Q: What does SevenNet-l3i5 (machine-learned potential) give for the (100) surface of γ-TiCu in P4/nmm (7.8 Å film)?
A: The specific surface energy is 1.88 J m⁻².

Q: What does SevenNet-l3i5+D3(BJ) (machine-learned potential) give for the (11-20) surface plane of Li2TaNbO6 in R-3, No. 148 (10.3 Å thin film)?
A: The specific surface energy is 1.25 J m⁻².

Q: What does DFT-PBEsol give for the (001) surface plane of AuGa in Pnma, No. 62 (6.3 Å thin film)?
A: The specific surface energy is 0.98 J m⁻².

Task: estimate the PET-OMAD-S (machine-learned potential) result for the (001) surface plane of rock-salt AlAs (8.0 Å thin film).
Answer: specific surface energy 0.57 J m⁻²

Q: What does DFT-PBE give for the (001) surface plane of MnP-type NiGe (5.8 Å thin film)?
A: The specific surface energy is 1.29 J m⁻².

Q: What does PET-MAD-S 1.6 (machine-learned potential) give for the (100) surface of Na2Au in I4/mcm (14.8 Å film)?
A: The specific surface energy is 0.43 J m⁻².

Q: What does DFT-PBE give for the (001) surface plane of PdNiSi2 in P21/m, No. 11 (5.8 Å thin film) (remark: doubtful: it includes the strain energy of another functional's geometry)?
A: The specific surface energy is 1.67 J m⁻².

Task: estimate the EAM (force field) result for the (110) surface of Co2FeAl in Fm-3m (8.0 Å film).
Answer: specific surface energy 1.65 J m⁻²

Task: estimate the DFT-PBE result for the (100) surface plane of TaWN2 in Imm2, No. 44 (4.4 Å thin film).
Answer: specific surface energy 2.54 J m⁻²

Task: estimate the PET-OMat-S (machine-learned potential) result for the (001) surface of Mn in Fm-3m (14.0 Å film).
Answer: specific surface energy 2.53 J m⁻²

Q: What does DFT-PBEsol give for the (110) surface plane of Fe3Ni2 in C2/m, No. 12 (3.8 Å thin film)?
A: The specific surface energy is 2.75 J m⁻².

Q: What does DFT-PBE give for the (100) surface plane of θ-Al2O3 in C2/m, No. 12 (17.4 Å thin film)?
A: The specific surface energy is 0.62 J m⁻².
In the lab, Al2O3 (phase not stated) shows a mean surface energy of 0.905 J/m² (polycrystal).